monoclinic Bi1 In31 S16 Se32 [Cm, no. 8] | hybrid DFT (HSE06) | Eg (HSE06): 2.18 eV
TlBi11In20Se48 [F222] | hybrid DFT (HSE06) | Eg (HSE06): 1.22 eV